Q: What does r²SCAN give for Ba<sub>4</sub>MgAg (P4/mmm, tetragonal)?
A: The Mg quadrupolar asymmetry parameter η<sub>Q</sub> is 0.00 and the Ag quadrupolar asymmetry parameter η<sub>Q</sub> is 0.00.

Q: What does r2SCAN+SOC give for MnPd<sub>7</sub>Te<sub>2</sub> (I4/mmm, tetragonal)?
A: The orbital magnetic moment of manganese with spins along c is 0.015 Bohr magnetons and the μ<sub>orb</sub> of Mn (spins ∥ a) is 0.013 Bohr magnetons.

Task: estimate the r2SCAN+SOC result for Th2Zn17-type Th<sub>2</sub>Co<sub>17</sub>.
Answer: orbital magnetic moment of thorium with spins along c -0.057 Bohr magnetons and μ<sub>orb</sub> of Th (spins ∥ a) -0.065 Bohr magnetons

Task: estimate the r²SCAN result for Ba<sub>8</sub>SnGe<sub>2</sub> (C2/m, monoclinic).
Answer: principal component of the electric field gradient at the tin site 6.62 ×10²¹ V/m², Sn quadrupolar asymmetry parameter η<sub>Q</sub> 0.03, principal component of the electric field gradient at the germanium site 1.71 ×10²¹ V/m², Ge quadrupolar asymmetry parameter η<sub>Q</sub> 0.52, absolute value of the nuclear quadrupole coupling constant of germanium 8.10 MHz and maximum germanium nuclear quadrupole resonance (NQR) frequency 1.32 MHz

Task: estimate the r2SCAN shifted to the HSE06 gap+SOC result for RbPo (Pbam, orthorhombic).
Answer: theoretical absorption onset relative to the band gap 0.20 eV and α at 589 nm (direct transitions only) 40 per μm

Q: What does r2SCAN with HSE06's shift give for amorphous Sb30Se70?
A: The theoretical Tauc band gap is 1.454 eV and the refractive index (1550 nm) is 3.024.

Q: What does r2SCAN+rVV10 give for C<sub>10</sub>H<sub>9</sub>Cl<sub>2</sub>HgN<sub>3</sub> (P-1, triclinic)?
A: The principal component of the electric field gradient at the mercury site is 23.4 ×10²¹ V/m², the Hg quadrupolar asymmetry parameter η<sub>Q</sub> is 0.51, the absolute value of the nuclear quadrupole coupling constant of mercury is 219 MHz and the maximum mercury nuclear quadrupole resonance (NQR) frequency is 114 MHz.

Task: estimate the r²SCAN result for KNaAl<sub>2</sub>O(AsO<sub>4</sub>)<sub>2</sub> (Pnma, orthorhombic) (for T = 300 K).
Answer: median MFP of heat-carrying phonons 1.1 nm